Computed values

| formula | space group | functional | ratio of bulk to shear moduli (K/G) | speed of longitudinal sound waves [km/s] | transverse wave speed cT [km/s] | vm [km/s] | characteristic Debye temperature Θ [K] | theoretical minimum κL [W m⁻¹ K⁻¹] |
|---|---|---|---|---|---|---|---|---|
| AgAlP2Se6 | C2 | r2SCAN+rVV10 | 1.86 | 3.39 | 1.90 | 2.11 | 219 | 0.49 |